DFT-PBE run on antifluorite Na2S, +1.6% biaxial strain parallel to (001), zero out-of-plane strain (remark: without LO-TO splitting) finished: top optical phonon = 185 cm⁻¹
revTPSS run on ordered Pd2Ge0.75Si0.25 [Pmm2] finished: calculated band gap = 0.00 eV
DFT-PBEsol run on YInGa2O6 [R3], at the lattice parameters of ScInGa2O6 finished: mean distance to the nearest neighbour = 2.001 Å, mean distance from the Y site to its 6 nearest neighbours = 2.229 Å
r2SCAN+rVV10 run on NaLiCr2F8 [Immm] finished: net moment = 0.50 μB per atom
RPBE run on LuSbAs [C2], uniaxially strained by +1.5% along [010] finished: calculated band gap = 0.00 eV
DFT-PBE run on BaSr2Zr3O9 [Cmmm] (remark: doubtful) finished: hole mass (harmonic mean over directions) = 1.288 m_e
HSE06@PBE run on Na3NbO8 [I-42m] finished: calculated band gap = 5.08 eV
DFT-PBE run on In2Ga8As5Sb5 [Cm] (remark: doubtful: it includes the strain energy of another functional's geometry) finished: energy of formation = -0.21 eV per atom